{"formula": "Cu₂ZrSc", "sg": "#123", "case": "(110)-oriented surface, 9.0 Å thick", "xc": "PBE", "calculated bandgap energy [eV]": 0.00}
{"formula": "NiAs-type CrSb", "sg": "P63/mmc", "case": "(10-10) surface, 10.4 Å film", "xc": "PET-OMat-S (machine-learned potential)", "surface energy γ [J/m^2]": 0.89}
{"formula": "4H-Ge", "sg": "#194", "case": "(0001)-oriented surface, d_slab = 6.6 Å, hydrogen termination", "xc": "PBEsol", "EA [eV]": 3.89}
{"formula": "ZrWS₃Se", "sg": "#156", "case": "neutral antisite Zr on the W sublattice, supercell size: 24 atoms, reference: pure elements", "xc": "PET-OMAD-S (machine-learned potential)", "remark": "doubtful: it includes the strain energy of another functional's geometry", "defect formation energy [eV]": -1.89}
{"formula": "antifluorite Be₂B", "case": "(111)-oriented surface, 10.6 Å thick", "xc": "PET-OMat-S (machine-learned potential)", "surface energy γ [J/m^2]": 1.48}
{"formula": "Ge₂Sn₆PO₁₅", "sg": "#25", "xc": "PBEsol", "maximum atom-resolved spin moment [Bohr magnetons]": 0.286}
{"formula": "Al₂Ni₃Ti", "sg": "#164", "xc": "MEAM (force field)", "Hill shear modulus [GPa]": 51.94, "VRH-averaged elastic modulus E [GPa]": 141.0, "stiffness matrix element C11 [GPa]": 274.5, "stiffness matrix element C12 [GPa]": 125.4, "stiffness matrix element C13 [GPa]": 90.35, "stiffness matrix element C33 [GPa]": 315.6}
{"formula": "AlNi", "sg": "#166", "case": "neutral C interstitial defect, 32-site supercell, μ_Ni at the Ni-rich limit", "xc": "PBEsol", "remark": "doubtful: it includes the strain energy of another functional's geometry", "defect formation energy [eV]": 1.36}
{"formula": "Al₃PSb₂", "sg": "#8", "xc": "HSE06@PBE", "calculated bandgap energy [eV]": 1.33}
{"formula": "perovskite MgKF₃", "case": "neutral Mg vacancy, supercell size: 40 atoms, reference: pure elements", "xc": "LAK", "remark": "doubtful: it includes the strain energy of another functional's geometry", "defect formation energy [eV]": 14.29}
{"formula": "GaBNSb", "sg": "#160", "case": "(112̄0)-oriented surface, 3.5 Å thick", "xc": "PBEsol", "EA [eV]": 3.53}
{"formula": "BiRuY", "sg": "#216", "case": "(110)-oriented surface, 4.7 Å thick", "xc": "PBE", "work function Φ [eV]": 3.38}
{"formula": "GeSSe", "sg": "#9", "case": "Ga dopant on a Ge site, 12.5% Ga doping", "xc": "PBE", "remark": "doubtful: the moment doesn't fit the electron count, so bands are partly filled on this k-mesh", "total magnetization of the cell [Bohr magnetons]": 0.894, "maximum atom-resolved spin moment [Bohr magnetons]": 0.081}
{"formula": "AlTaO4", "sg": "I41md", "case": "(110) surface, 4.6 Å film", "xc": "PBE", "calculated bandgap energy [eV]": 3.92}
{"formula": "2H-AlP", "xc": "PBE", "cell length a [Å]": 3.890, "unit-cell edge length c [Å]": 6.386, "ρ_calc [g/cm3]": 2.299, "average nearest-neighbor distance [Å]": 2.384, "minimum interatomic distance [Å]": 2.384, "observed": "AlP (zincblende, F-43m): density 2.42 g/cm³ (298 K)"}
{"formula": "TiC₂O₆", "sg": "#21", "xc": "LAK", "effective mass of electrons [m_e]": 2.06}